(110) HP3-SiS₂ surface, 5.7 Å film by DFT-LDA => mean distance to the nearest neighbour 2.038 Å, distance between the film's outermost nuclei 5.102 Å, shortest distance between two atoms 1.941 Å
hcp Ru in No. 194, neutral hydrogen interstitial, 36-atom cell by DFT (PBE) => density of states within about 0.4 eV of the Fermi level 0.814 states/eV per atom
(010) AgAl₃ surface in No. 166, 8.7 Å film by DFT (PBEsol) => density of states within about 0.2 eV of the Fermi level 0.360 states/eV per atom
NbSnS2Se2 in Pm, sheet, 3 layers by r²SCAN+rVV10 => work function 5.6 eV
(112̄0) ordered Cs₀.₂₅K₀.₇₅Cl surface in No. 166, 6.9 Å film by DFT (PBE) => electron affinity 1.5 eV
RbNiCl₃ in No. 194 by rVV10+U => largest spin moment on one atom 1.645 μB [experiment: ordered moment = 1.6 μB (for Ni, extrapolated to 0 K)]
CoPtGeSi in P21, (100) surface, 4.8 Å film by DFT (PBE) => work function 4.8 eV
(100) RhNiAs surface in No. 129, 8.9 Å film by DFT (PBEsol) => work function 5.0 eV